With r2SCAN on r2SCAN+rVV10 geometries, we obtain for a surface Al atom (bonded to 4 O and 2 F; 2.7 Å below the surface's top heavy atom) of amorphous Al₂O₃ with 7.2 F atoms/nm² (remark: one small patch, and a learned potential made the glass; the surface is metastable, as it has a lower form) a ground-state q_Bader(Al) of 2.53 e and a Bader charge on core-ionised Al, counting the hole's positive charge of 3.02 e.